Computed values

| formula | system | functional | remark | min E<sub>seg</sub> vs. substitutional solute in bulk Au (E<sub>seg</sub> < 0: segregation favored) [eV] |
|---|---|---|---|---|
| S solute atom at the [001] symmetric tilt Σ5 (210) grain boundary in face-centred cubic Au | one solute atom per 0.76 nm² | r2SCAN | this method missed its lab check | -0.66 |